Computed values

Q: What does r2SCAN+rVV10 give for the reaction SiH3(nBu) → C4H11Si* + H* (by C-H scission; SiH3(nBu) = butylsilane) on clean ruthenium (0001) surface (lateral cell area: 1.01 nm²) (remark: this method missed its lab check on barriers; other bonds change too)?
A: The transition-state energy (relative to the separated reactants) is -2.71 eV and the largest barrier from a minimum on the path itself is 0.42 eV.

Q: What does optB88-vdW//r2SCAN+rVV10 give for the reaction [C4H10N]* + HfCl4 → Cl* + [C4H10N]HfCl3 at a full inhibitor layer of butylamine (bound by BuNH2 → C4H10N* + ½ H2; 6.1 per nm²) on clean copper (111) surface (lateral cell area: 1.48 nm²) (remark: not checked against measurements; from a constrained structure, not a true saddle)?
A: The transition-state energy (relative to the separated reactants) is 2.50 eV and the activation barrier (from the adsorbed state) is 2.90 eV.

Q: What does optB88-vdW//r2SCAN+rVV10 give for the reaction O-H* + Hf(MeCp)2Me(OMe) → O-Hf(MeCp)2(OMe)* + CH4 (Hf(MeCp)2Me(OMe) = methoxo(methyl)bis(methylcyclopentadienyl)hafnium) at a full inhibitor layer of butanethiol (bound by BuSH + OH* → C4H9S* + H2O; 3.3 per nm²), less one molecule per cell, on a-HfO2 (6.7 OH/nm²) (lateral cell area: 1.19 nm²) (remark: not checked against measurements; one patch of a glass that a learned potential made)?
A: The transition-state energy (relative to the separated reactants) is -0.59 eV, the activation barrier (from the adsorbed state) is 0.61 eV, the shift of the transition-state energy by the inhibitor (inhibited less uninhibited surface, each at its best site) is 0.06 eV, the reaction energy (from the separated reactants to the adsorbed products) is -2.80 eV and the reaction energy (from the separated reactants to the separated products) is -2.65 eV.

Q: What does optB88-vdW//r2SCAN+rVV10 give for the reaction O-H* + HfCl4 → O-HfCl3* + HCl at a full inhibitor layer of bis(dimethylamino)dimethylsilane (bound by SiMe2(NMe2)2 + 2 H* → SiC4H13N* + C2H7N; 2.0 per nm²), less one molecule per cell, on model native oxide of W: a-WO3, 4.1 OH nm⁻² (lateral cell area: 1.46 nm²) (remark: not checked against measurements; an unconfirmed saddle; one patch of a glass that a learned potential made)?
A: The transition-state energy (relative to the separated reactants) is -1.40 eV, the activation barrier (from the adsorbed state) is 0.62 eV and the shift of the transition-state energy by the inhibitor (inhibited less uninhibited surface, each at its best site) is -0.61 eV.

Q: What does rev-vdW-DF2//r2SCAN+rVV10 give for the reaction O-H* + Ru(tmm)(CO)3 → O-Ru(CO)3(tmm·H)* (Ru(tmm)(CO)3 = tricarbonyl(trimethylenemethane)ruthenium) at a full inhibitor layer of acetic acid (bound by AcOH + OH* → C2H3O2* + H2O; 4.1 per nm²), less one molecule per cell, on amorphous MoO3 with 4.1 OH/nm² (model of the native oxide on Mo) (lateral cell area: 1.46 nm²) (remark: not checked against measurements; a structure isn't fully relaxed; from a constrained structure, not a true saddle; one patch of a glass that a learned potential made; the reference layer relaxed to a lower form)?
A: The transition-state energy (relative to the separated reactants) is 0.58 eV, the activation barrier (from the adsorbed state) is 1.05 eV and the shift of the transition-state energy by the inhibitor (inhibited less uninhibited surface, each at its best site) is 0.40 eV.

Q: What does rev-vdW-DF2//r2SCAN+rVV10 give for the reaction O-H* + MoO2Cl2 → O-MoO2Cl* + HCl at a full inhibitor layer of butylphosphonic acid (bound by BuPO3H2 + OH* → PC4H10O3* + H2O; 3.4 per nm²), less one molecule per cell, on a-SiO2 (4.1 OH/nm²) (lateral cell area: 1.45 nm²) (remark: not checked against measurements; an unconfirmed saddle; one patch of a glass that a learned potential made; the slab has a lower form)?
A: The transition-state energy (relative to the separated reactants) is -0.02 eV and the activation barrier (from the adsorbed state) is 1.07 eV.

Q: What does rev-vdW-DF2//r2SCAN+rVV10 give for the reaction HfCl4 → HfCl3* + Cl* at a full inhibitor layer of HCOOH (bound by HCOOH → CHO2* + ½ H2; 7.4 per nm²), less one molecule per cell, on clean tungsten (110) surface (lateral cell area: 1.48 nm²) (remark: not checked against measurements)?
A: The transition-state energy (relative to the separated reactants) is -0.52 eV, the activation barrier (from the adsorbed state) is 1.04 eV, the shift of the transition-state energy by the inhibitor (inhibited less uninhibited surface, each at its best site) is 2.10 eV and the reaction energy (from the separated reactants to the adsorbed products) is -0.58 eV.

Task: estimate the r2SCAN+rVV10 result for the reaction Ru(tmm)(CO)3 → Ru(tmm)(CO)2* + CO (Ru(tmm)(CO)3 = tricarbonyl(trimethylenemethane)ruthenium) at a full inhibitor layer of benzenethiol (bound by PhSH + NH2* → C6H5S* + NH3; 3.4 per nm²), less one molecule per cell, on amorphous Si3N4 with 4.3 NH2 and 4.3 NH per nm² (1.16 nm² cell) (remark: not checked against measurements; an unconfirmed saddle; its edge-sharing tetrahedra may be unusually reactive; one patch of a glass that a learned potential made; the slab has a lower form).
Answer: transition-state energy (relative to the separated reactants) 1.67 eV, activation barrier (from the adsorbed state) 2.19 eV and shift of the transition-state energy by the inhibitor (inhibited less uninhibited surface, each at its best site) 0.75 eV